1. Al2S3 [Cc]: PBE0 V/N 22.0 A^3/atom
2. In3Al3PSb5 [P3m1], on the lattice of In3Al3PAs5: MS-PBEl (remark: doubtful: the gap is so narrow that the bands may be crossed or inverted) calculated smallest valence-to-conduction band gap at the same k-point 0.021 eV
3. Cu5In [C2/m], +3% biaxial strain in the (001) plane: PET-OMat-S (machine-learned potential) E_strained − E_unstrained 12.60 meV/atom, mean in-plane normal stress in the tension-positive convention 4.600 GPa
4. Ca4PBiCl2 [P2/m]: DFT-PBEsol V/N 27.3 A^3/atom
5. SbBN2 [P-4m2]: DFT-PBEsol average DOS within approximately ±0.2 eV of the Fermi level 0.589 states/eV per atom, mean carrier speed at the Fermi energy 3.906 10⁵ m/s
6. AuCd2AlSe4 [I-42m]: MN15 V/N 26.1 A^3/atom
7. Y2TiAlC [P4/mmm]: rSCAN calculated electronic band gap 0.00 eV
8. LaMnSbO6 [P312]: mTASK largest atomic spin magnetic moment 3.160 μB